Computed values

| crystal | space group | system | functional | remark | nuclear quadrupole coupling constant of ¹¹B [MHz] | ∫(ρ↑ − ρ↓) dV over the atom's Voronoi cell [electrons] |
|---|---|---|---|---|---|---|
| BN | F-43m | O on N's site next to S on N's site, charge +1, spin 1/2, about Cs symmetry, nucleus: B with 4 N at 1.55 to 1.58 Å, 2.3 Å from the atom with the most spin, mean of 2 alike | r²SCAN on HSE06 geometries | this charge is never the stable one | -0.37 | 0.022 |